Calculated properties

BGaHgSe₄ (Pc, #7) by r²SCAN+rVV10 → mean atomic volume 22 Å³/atom
Cl₂Li₅N (P-6m2, #187) by r2SCAN (remark: without LO-TO splitting) → maximum zone-center phonon frequency (no LO-TO splitting) 652 1/cm
Mg₂N₄WZn (I-42m, #121) by r2SCAN → D_calc 5.82 g/cm^3, signed distance to the hull of all other phases (positive above) 32 meV atom⁻¹, crystal binding energy relative to isolated atoms 4.83 eV per atom
GaInSe₂ (Cm, #8) by rev-vdW-DF2 → ΔEf -0.5 eV per atom
InGa3Se4 (Pm) by HSE06 → calculated minimum vertical gap between the valence and conduction bands 1.60 eV
antiperovskite Mg3AsN (Pm-3m) by r2SCAN → electronic contribution to the dielectric constant 8.57
BaCuFeO₅Sm (P4mm, #99) by r2SCAN (remark: 4f levels left out) → calculated minimum vertical gap between the valence and conduction bands 0.84 eV
LiMgSn (P6₃/mmc, #194) by r²SCAN+rVV10 → width of the photon-energy range with indefinite permittivity 0.04 eV, CIE 1976 a,b chroma 8, CIELAB L* 85, color coordinate a* -4, yellowness (b*) -7, smallest principal value of ħω_p 4.95 eV
LuP₂Pt₂Sr (P-3m1, #164) by r²SCAN, for the best-conducting or the mean polarisation (remark: above a zero of ε1 at 0.89 eV that is too damped to count) → lowest plasmon resonance energy (max-conductivity or avg. polarization) 16.09 eV
N₃TaTi₂ (Immm, #71) by r2SCAN → mean atomic volume 10 Å³/atom
TcTi₂W₃ (P4/mmm, #123) by PBEsol → 300 K nanowire resistivity for a square cross section 8 nm on a side 15.8 μΩ cm
CuGeLu (P6₃mc, #186) by PBEsol → 300 K nanowire resistivity for a square cross section 8 nm on a side 51.2 μΩ cm